## orthorhombic BaEuCu2Ga4 (space group Amm2)
DFT (PBEsol) results
bulk modulus: 57 GPa

## rhombohedral Rb4CdP2 (space group R-3m)
DFT (r2SCAN) results
bulk modulus: 16 GPa

## rhombohedral RbLi2InCl6 (space group R-3)
PET-OMAD-S+D3(BJ) (machine-learned potential) results
bulk modulus: 19 GPa

## monoclinic Ca8PtIn2 (space group C2/m)
SevenNet-0 (machine-learned potential) results
bulk modulus: 24 GPa